Computed values

## (3-aminopropyl)triethoxysilane adsorbed on β-Si3N4(0001) with 6.0 NH2 and 6.0 NH per nm², coverage 0.67 per nm², intact
r2SCAN+rVV10 results
shortest H-bond length, N-H···N, measured from the adsorbate's H to the acceptor N: 2.03 angstrom